Calculated properties

With r2SCAN+rVV10, we obtain for RbAuPaTe3 (space group Cmcm) an absolute value of the nuclear quadrupole coupling constant of gold of 65.6 MHz and a max. NQR freq. (Au) of 32.8 MHz. With r2SCAN, we obtain for HfIrAl (space group Cmcm) an absolute value of the nuclear quadrupole coupling constant of iridium of 215 MHz and a max. NQR freq. (Ir) of 114 MHz. Calculations on BaAu2GeS4 (space group I222) with r2SCAN+rVV10 yield an absolute value of the nuclear quadrupole coupling constant of gold of 601 MHz, a max. NQR freq. (Au) of 301 MHz, an electric field gradient V_zz at Ge of -0.042 ×10²¹ V/m², a η of the EFG at Ge of 0.49, an absolute value of the nuclear quadrupole coupling constant of germanium of 0.199 MHz and a max. NQR freq. (Ge) of 0.032 MHz. Calculations on RbIrCl6 (space group R-3m) with r2SCAN+rVV10 yield an absolute value of the nuclear quadrupole coupling constant of iridium of 651 MHz and a max. NQR freq. (Ir) of 325 MHz. With r2SCAN, we obtain for Ca12AuZn6 (space group Im-3) an absolute value of the nuclear quadrupole coupling constant of zinc of 10.4 MHz and a max. NQR freq. (Zn) of 2.76 MHz. With r2SCAN, we obtain for Ta6MoIr (space group I4/mmm) an absolute value of the nuclear quadrupole coupling constant of iridium of 50.5 MHz and a max. NQR freq. (Ir) of 25.3 MHz. Calculations on Ca8Zn2In (space group Imm2) with r2SCAN yield an absolute value of the nuclear quadrupole coupling constant of indium of 133 MHz and a max. NQR freq. (In) of 22.1 MHz. With r2SCAN+rVV10, we obtain for C12H10Cl2HgN2O4 (space group P-1) an absolute value of the nuclear quadrupole coupling constant of mercury of 92.5 MHz and a max. NQR freq. (Hg) of 50.4 MHz. With r2SCAN, we obtain for MnIrPdAl (space group I-4m2) an absolute value of the nuclear quadrupole coupling constant of iridium of 220 MHz and a max. NQR freq. (Ir) of 110 MHz. With r2SCAN, we obtain for LaAu(CO3)2 (space group C2/c) an absolute value of the nuclear quadrupole coupling constant of gold of 449 MHz, a max. NQR freq. (Au) of 225 MHz and an electric field gradient V_zz at C of 3.09 ×10²¹ V/m². With r2SCAN, we obtain for Gd3OsAl3Ge2 (space group P-62m) an absolute value of the nuclear quadrupole coupling constant of osmium of 175 MHz and a max. NQR freq. (Os) of 87.5 MHz. With r2SCAN+rVV10, we obtain for BaAu2F12 (space group P-4m2) an absolute value of the nuclear quadrupole coupling constant of gold of 68.8 MHz and a max. NQR freq. (Au) of 34.9 MHz. Calculations on Ba2IrN (space group I-42d) with r2SCAN+rVV10 yield an absolute value of the nuclear quadrupole coupling constant of iridium of 1119 MHz and a max. NQR freq. (Ir) of 560 MHz. With r2SCAN+rVV10, we obtain for MgHg3Cl8 (space group R-3m) an absolute value of the nuclear quadrupole coupling constant of mercury of 56.1 MHz and a max. NQR freq. (Hg) of 28.1 MHz. Calculations on CrIrPt2 (space group P4/mmm) with r2SCAN yield an absolute value of the nuclear quadrupole coupling constant of iridium of 70.9 MHz, a max. NQR freq. (Ir) of 35.4 MHz, an electric field gradient V_zz at Pt of 3.80 ×10²¹ V/m² and a η of the EFG at Pt of 0.74. Calculations on Sr2IrInN (space group P4/mmm) with r2SCAN yield an absolute value of the nuclear quadrupole coupling constant of iridium of 955 MHz and a max. NQR freq. (Ir) of 478 MHz. With r2SCAN, we obtain for Ca5Zn2In (space group I4/mcm) an absolute value of the nuclear quadrupole coupling constant of indium of 67.0 MHz and a max. NQR freq. (In) of 11.2 MHz. Calculations on ScIr2Ga4 (space group R-3m) with r2SCAN yield an absolute value of the nuclear quadrupole coupling constant of iridium of 204 MHz and a max. NQR freq. (Ir) of 102 MHz. With r2SCAN, we obtain for Mg2AuGe (space group P4/mmm) an absolute value of the nuclear quadrupole coupling constant of gold of 112 MHz and a max. NQR freq. (Au) of 56.2 MHz. Calculations on Ti3RuIr2 (space group P4/mmm) with r2SCAN yield an absolute value of the nuclear quadrupole coupling constant of iridium of 23.2 MHz and a max. NQR freq. (Ir) of 11.6 MHz. With r2SCAN, we obtain for LaNi3PtB (space group P6/mmm) an absolute value of the nuclear quadrupole coupling constant of boron of 0.339 MHz and a max. NQR freq. (B) of 0.169 MHz. With r2SCAN+U, we obtain for Cs3Cu2HgF9 (space group C2) an absolute value of the nuclear quadrupole coupling constant of mercury of 19.0 MHz and a max. NQR freq. (Hg) of 10.6 MHz. Calculations on CaMg3Au4 (space group P4/mmm) with r2SCAN yield an absolute value of the nuclear quadrupole coupling constant of gold of 64.4 MHz and a max. NQR freq. (Au) of 32.5 MHz. With r2SCAN, we obtain for La2AuSn8 (space group P4/mmm) an absolute value of the nuclear quadrupole coupling constant of gold of 42.4 MHz and a max. NQR freq. (Au) of 21.2 MHz. With r2SCAN+rVV10, we obtain for BaHg2Br6 (space group C2/c) an absolute value of the nuclear quadrupole coupling constant of mercury of 335 MHz and a max. NQR freq. (Hg) of 176 MHz. With r2SCAN, we obtain for Sr2IrSn8 (space group P4/mmm) an absolute value of the nuclear quadrupole coupling constant of iridium of 55.3 MHz and a max. NQR freq. (Ir) of 27.6 MHz. With r2SCAN, we obtain for RbOsIrP2 (space group I-4m2) an absolute value of the nuclear quadrupole coupling constant of osmium of 380 MHz, a max. NQR freq. (Os) of 190 MHz, an electric field gradient V_zz at Ir of 24.6 ×10²¹ V/m², a η of the EFG at Ir of 0.00, an absolute value of the nuclear quadrupole coupling constant of iridium of 486 MHz and a max. NQR freq. (Ir) of 243 MHz. With r2SCAN, we obtain for YbHfIr2 (space group P4/mmm) an absolute value of the nuclear quadrupole coupling constant of iridium of 103 MHz and a max. NQR freq. (Ir) of 51.6 MHz. Calculations on La2Ni4AuSi3 (space group P-4m2) with r2SCAN yield an absolute value of the nuclear quadrupole coupling constant of gold of 236 MHz and a max. NQR freq. (Au) of 118 MHz. Calculations on Sr2IrSbN (space group P4/mmm) with r2SCAN+rVV10 yield an absolute value of the nuclear quadrupole coupling constant of iridium of 1203 MHz and a max. NQR freq. (Ir) of 602 MHz. With r2SCAN, we obtain for RbOsO4 (space group I41/a) an absolute value of the nuclear quadrupole coupling constant of osmium of 291 MHz and a max. NQR freq. (Os) of 145 MHz. With r2SCAN, we obtain for Cu2HgO4 (space group I4_1/a) an absolute value of the nuclear quadrupole coupling constant of mercury of 25.3 MHz and a max. NQR freq. (Hg) of 12.6 MHz.